Simulation summary

| formula | method | remark | Sc-C bond length in the transition state (breaking bond) [Å] | imaginary frequency of the transition state (magnitude, rigid slab) [cm-1] | net Bader charge of the adsorbate at the transition state [e] | ZPE(TS) − ZPE(reactant state) [eV] |
|---|---|---|---|---|---|---|
| reaction Sc(cyclo[C(CH2)CHCHCHCH])(MeCp)2* → Sc(MeCp)2* + cyclo[C(CH2)CHCHCHCH]* on Al/Sc-terminated Al3Sc(111) | rev-vdW-DF2 | the surface itself rearranges | 4.06 | 35 | -1.20 | -0.01 |